DFT results

r²SCAN+rVV10 gives a surface Ta atom (bonded to 5 N, and to Cl of the adsorbate; 0.5 Å below the adsorbate-free surface's top heavy atom; one of 2 alike) beside reacted SOCl2 (split into OS (on Ta) and 2 × Cl (on Ta)) on bare cubic TaN(100), distorted (coverage 0.65 per nm²) (remark: the thin slab distorts; the surface is metastable, as it has a lower form; other products may be lower) a shortest Ta–N bond of 2.13 Å, a max. Ta-N bond distance of 2.34 Å and a Ta–Cl(ads) bond length of 2.38 Å.